* monoclinic zirconia, La-on-Zr substitution neighboring a Ti-on-Zr substitution, q = -2, S = 1/2, approximately C1 symmetry: r2SCAN on HSE06 geometries summed spin population Σρ(La) 0.00 electrons, summed spin population Σρ(O) 0.08 electrons, summed spin population Σρ(Ti) 0.86 electrons, summed spin population Σρ(Zr) 0.05 electrons